DFT results

crystal & space group & system & method & remark & result \\
\hline
complex of one oxygen vacancy and 2 hydrogen atoms near the interface of SiO2 on the polar surfaces of Al0.25Ga0.75N & - & within amorphous SiO2, 1.0 Å from interface 1 (Al0.25Ga0.75N (0001), metal face, against SiO2) & HISS & one site in one model; shallow levels aren't counted; the passivant doesn't stay bonded at the defect; includes a wider rearrangement of the stack & stable charge with the Fermi level at the VBM of Al0.25Ga0.75N 4 e; stable charge with the Fermi level at the CBM of Al0.25Ga0.75N 0.00 e \\
zinc-blende GaAs & F-43m, #216 & Si–vacancy defect pair (Si_{As}–V_{Ga}), total magnetization (μB): 1 for q = -1, 0 for q = -2 & DFT-HSE06 & one charge is never the lowest (negative U); from an extrapolated curve; such barriers missed their lab check, and real ones can be far lower & classical capture barrier from the configuration-coordinate curves (hole capture at charge -2) 0.41 eV \\
K at an Ti site in a-Ti42Si8N50 & - & site average & PBEsol on r2SCAN geometries & not checked against measurements; a learned potential made the glass & substitution energy (against bulk K and bulk Ti) 3.36 eV \\
HCOOH* → HCOO* + H* on Rh(111) already carrying 9.9 × 10¹⁴ F adatoms/cm² & - & surface cell area 1.01 nm² & optB88-vdW//rev-vdW-DF2 & the same calculation in rev-vdW-DF2 missed its lab check on clean surfaces' barriers; the barrier may be too high, as the path starts above the reactants' lowest state; any barrier to entering the layer is left out & energy of the transition state relative to the gas-phase reactant 0.08 eV \\
AlCl3 adsorbed on Al/Sc-terminated Al3Sc(111) precovered with 2.5 (MeCp) per nm² & - & 2.03 nm² cell & rev-vdW-DF2 & the surface itself rearranges; the layer rearranges into a higher form than its reference, and a lower one may exist; an adsorbed state may be short-lived; it may split as it lands; may include a further rebuilding of the surface & shortest bond from adsorbate Al to surface Al 2.77 Å; shortest bond from adsorbate Al to surface Sc 3.03 Å; shortest bond from adsorbate Cl to surface Sc 2.64 Å; longest Al-Cl bond length within the adsorbate 2.27 Å \\
CoCl2(10-14) with a single extra CoCl2 formula unit & - & reaction Co* + Cl* + CH3OH(g) → Co(OCH3)* + HCl(g) at the added Co atom (originally bonded to 4 Cl), 1.49 nm² surface cell & rev-vdW-DF2//r2SCAN+rVV10 & not checked against measurements; its electronic state is in doubt & reaction energy of the ligand's uptake 0.22 eV \\
NH2NH coadsorbed with acac on Mo(110) (acac preadsorbed at 2.3 nm⁻²) & - & 1.75 nm² cell, acac: acetylacetonate & rev-vdW-DF2 & this method missed its lab check on clean surfaces; the layer has a lower arrangement that the search missed & formation energy (against NH3(g) and H2(g)) 0.04 eV \\
(V_N + F) near the interface of polar-oriented GaN with overlying Si3N4 & - & Si3N4/GaN interface 2, nitrogen-polar (000-1) orientation of the GaN, 6.0 Å into the GaN & TASK & one site in one model; the same calculation in HSE06 missed its lab check & transition level above valence band of GaN (+2/0) 2.32 eV \\
ligand-exchange pathway from MoH2Cl3 + AlH3 to MoH3Cl2 + AlH2Cl in the gas phase & - & - & PW6B95-D3(BJ)//ωB97X-D3(BJ) & not checked against measurements & reaction enthalpy at 298 K -58.8 kJ/mol \\
monoclinic ZrO2 & P21/c, #14 & Sr–vacancy defect pair (Sr_{Zr}–V_{O}), charge 0, on the O site with 3 Zr at 2.05 to 2.16 Å, atom: Zr with 6 O at 2.04 to 2.16 Å, 2.3 Å from the defect & PBEsol ΔSCF on r2SCAN geometries & such values missed their lab check, which had only other elements & core-level Zr 3d binding-energy shift (relative to the perfect crystal) 0.20 eV \\
P substituting for Si, plus added H, near the SiO2/Si(001) interface in structural model 3 & - & 7.7 Å deep in Si, measured from interface 1 & DFT-r2SCAN & one site in one model; the passivant doesn't stay bonded at the defect; its depth differs with its charge; the same calculation in HSE06 missed its lab check & transition level above valence band of Si (+2/0) 0.07 eV \\
amorphous 1:1:2 indium-gallium-zinc oxide & - & O atom (bonded to 1 In, 1 Ga and 1 Zn; 3.34 Å from the defect) at an O vacancy (charge 0; the missing O was bonded to 2 In, 1 Ga and 1 Zn; nearest metals Ga at 1.6 Å, In at 1.9 Å, Zn at 2.3 Å, In at 2.7 Å and Ga at 3.0 Å) & LAK on r2SCAN geometries & such values missed their lab check; a learned potential made the glass; includes a lasting rearrangement of the glass & quadrupole coupling C_Q of ¹⁷O 5.19 MHz \\